Compound, System, Method, Remark, Result
tungsten on the Al sublattice at the Σ3 (111)[1-10] symmetric tilt grain boundary in NiAl with the CsCl structure, number of solute atoms per unit GB area = 3.52 nm⁻², r2SCAN meta-GGA, -, "d_min(W-Ni) 2.57 Å; d_min(W-Al) 2.93 Å; net Bader charge of the W solute atom 0.54 e; grain boundary expansion relative to the clean boundary, measured along the boundary normal 0.06 Å"
distorted form of the adsorbate-free c-TaN(100) surface, "surface Ta atom (bonded to 5 N, and to Cl of the adsorbate; 0.5 Å below the adsorbate-free surface's top heavy atom; one of 2 alike) beside reacted SOCl2 (split into OS (on Ta) and 2 × Cl (on Ta)), coverage = 0.65/nm2", r2SCAN+rVV10, "the thin slab distorts; the surface is metastable, as it has a lower form; other products may be lower", d_min(Ta–N) 2.13 Å; longest Ta-N bond distance 2.34 Å; Ta(surface)-Cl(adsorbate) bond distance 2.38 Å
amorphous phase of InGaZnO4 (270 K/ps quench), "O atom (bonded to 1 In and 3 Zn; 3.48 Å from the defect) at two interstitial H from a split H2 (charge 0; as one H on metal and a hydroxyl; the metals nearest to either H are Zn at 1.7 Å, In at 2.1 Å, Zn at 2.5 Å, Zn at 2.5 Å and In at 2.7 Å)", LAK on r2SCAN geometries, such values missed their lab check; a learned potential made the glass, C_Q(¹⁷O) 1.41 MHz
amorphous In-Ga oxide (In:Ga = 2:1), "O atom (bonded to 1 In and 2 Ga; 2.87 Å from the defect) at an O vacancy holding two H (charge 0; as two H on metals; the missing O was bonded to 1 In and 2 Ga; nearest metals Ga at 1.9 Å, Ga at 2.0 Å, In at 2.5 Å, In at 3.1 Å and In at 3.3 Å)", HSE06 on r2SCAN geometries, such values missed their lab check; a learned potential made the glass, C_Q(¹⁷O) 5.68 MHz